tetragonal CdSnZn2Te4 [I-4], +1.5% uniaxial strain along [001], other dimensions held by LDA -> energy relative to the unstrained cell 1.038 meV/atom, uniaxial stress, positive in tension 0.723 GPa
trigonal Be6S5O [P31m], +1.6% biaxial strain in the (0001) plane, other dimensions held by PBEsol -> energy relative to the unstrained cell 5.272 meV/atom, mean in-plane stress, positive in tension 4.120 GPa
rhombohedral Li2TlAsI6 [R-3], +2% uniaxial strain along [0001], other dimensions held by PBEsol -> energy relative to the unstrained cell 0.683 meV/atom, uniaxial stress, positive in tension 0.302 GPa
orthorhombic stannic oxide (SnO2) [Pbca], +1.5% biaxial strain in the (001) plane by rigid-ion Morse (force field) -> energy relative to the unstrained cell 5.146 meV/atom, mean in-plane stress, positive in tension 4.815 GPa
Mg3N2 [P63/mmc], +2% biaxial strain in the (0001) plane by r2SCAN -> energy relative to the unstrained cell 8.596 meV/atom, mean in-plane stress, positive in tension 5.452 GPa
SrBiAsO6 [P312], +2.4% biaxial strain in the (0001) plane, other dimensions held by r2SCAN -> energy relative to the unstrained cell 16.25 meV/atom, mean in-plane stress, positive in tension 7.247 GPa
LaScPt2Zn [I-4m2], +1.5% biaxial strain in the (001) plane by PET-OMAD-S (machine-learned potential) -> energy relative to the unstrained cell 3.419 meV/atom, mean in-plane stress, positive in tension 1.734 GPa
rhombohedral Y6WO12 [R-3], -1.5% biaxial strain in the (11-20) plane by PBEsol -> energy relative to the unstrained cell 4.904 meV/atom, mean in-plane stress, positive in tension -4.019 GPa